Computed values

| Compound | Symmetry | Case | Theory | Remark | Result |
|---|---|---|---|---|---|
| tetragonal MgHg2 | No. 139 | - | PBE+D3(BJ) | - | DOS near EF (about ±0.2 eV) 0.273 states/eV per atom; average Fermi velocity 10.49 10⁵ m/s |
| monoclinic HfSSe | No. 12 | isolated sheet, 3L | DFT-LDA | doubtful: the gap is so narrow that the bands may be inverted | effective mass of electrons 0.30 m0 |